formula	space group	functional	calculated energy band gap [eV]
BaSnWN4	I-4	HSE	3.15
Y₃GaI₃	P-31m	GGA-PBE	0.00